crystal, system, method, remark, result
the second transition state in the aqueous oxidation of the Ga-P bond of Ga(OH)2(H2O)-PH2 (a cluster model of GaP) by H2O2 with H3O⁺, "3 further explicit waters, etchant at 1 mol/L, its parts already together, multistep oxidation; at this point: Ga-O forms and 2 H transfers", B3LYP-D4/C-PCM, -, r(Ga–P_leaving) 2.610 angstrom; imaginary frequency magnitude 411 1/cm; Ga-O distance (forming bond) 2.093 angstrom; attack angle relative to the bond to the leaving group 176 °
gaseous Ga(Me-amd), "name: (N,N'-dimethylacetamidinato)gallium", binary-encounter-Bethe (BEB) theory on G0W0 levels//ωB97X-D3(BJ), not checked against measurements, total electron-impact ionization cross section at 50 eV 18.5 Å²; total electron-impact ionization cross section at 70 eV 19.4 Å²; total electron-impact ionization cross section at 100 eV 18.9 Å²; total electron-impact ionization cross section at 200 eV 15.2 Å²; total electron-impact ionization cross section at 500 eV 9.13 Å²; total electron-impact ionization cross section at 1000 eV 5.64 Å²
"restructured pre-fluorinated w-ZnO(10-10) carrying F, after O-to-F exchange of 3.0 O nm⁻² at 2 F per O removed", 1.34 nm² slab cell, r2SCAN+rVV10, "a rebuilt layer, which a real surface needn't reach", "change in the vacuum level from the unmodified surface, with potentials aligned deep in the slab 0.43 eV"
interstitial O near the interface of amorphous HfO2 on amorphous In2O3, "6.9 Å into the amorphous In2O3 from interface 1, bonded to 2 O at charge +2, bonded to 4 In at charge -2", DFT (r2SCAN), one site in one model; a metastable level in HSE06; the glass itself may hold the carrier; its depth differs with its charge; the same calculation in HSE06 missed its lab check, +2/+1 CTL referenced to the VBM of amorphous In2O3 0.54 eV; +1/0 CTL referenced to the VBM of amorphous In2O3 0.63 eV; -1/-2 CTL referenced to the VBM of amorphous In2O3 0.63 eV
"EtSH adsorbed on bare tetragonal SrTiO3(001), TiO2-ended", associative (non-dissociative) adsorption at 0.83 nm⁻², r2SCAN+rVV10, the real surface's reconstruction is left out, net Bader charge of the adsorbate 0.08 e; change in vacuum level on adsorption -0.44 eV
amorphous Ga-Zn oxide (Ga:Zn = 5:1), "O atom (bonded to 3 Ga and 1 Zn; to 2 Ga and 1 Zn without the defect; 3.37 Å from the defect) at interstitial H (charge +1; as a hydroxyl; nearest metals Ga at 2.3 Å, Ga at 2.8 Å, Ga at 2.9 Å, Zn at 2.9 Å and Ga at 3.1 Å)", LAK on r2SCAN geometries, such values missed their lab check; a learned potential made the glass, ¹⁷O quadrupolar coupling constant C_Q -2.89 MHz
clean (0001) surface of β-Si3N4, "surface N atom (bonded to 2 Si, and to Si of the adsorbate; 0.2 Å below the adsorbate-free surface's top heavy atom; one of 2 alike) beside reacted Si2Cl6 (split into Cl4Si2 (on N and Si) and 2 × Cl (on Si)), coverage 0.67 × 10¹⁴ cm⁻²", PBEsol ΔSCF on r2SCAN+rVV10 geometries, "its lab check passed, but had no case like this; the surface is metastable, as it has a lower form; other products may be lower", BE(N 1s) relative to E_vac of the surface prior to adsorption (single-line experimental calibration) 403.75 eV; N 1s core-level shift with respect to the substrate line 0.94 eV
hydroxyl-terminated monoclinic HfO2(-111) with 2.3 terminal and 2.3 bridged OH per nm², "band of the antisymmetric Hf-O stretch of O bonded to three Hf (mixed with the skeletal bend at Hf bonded to seven O; antisymmetric Hf-O stretch of O bonded to two Hf; one mode per cell) at the reacting site before the step (O)2HfCl2* + H2O → (O)2HfCl(OH)* + HCl (earlier: HfCl4 binds at O-H and loses Cl as HCl, then the grafted group loses Cl as HCl to another O-H), 1.3 nm² per periodic cell", DFT (PBEsol), -, average length of the bonds undergoing the stretching vibration 2.048 angstrom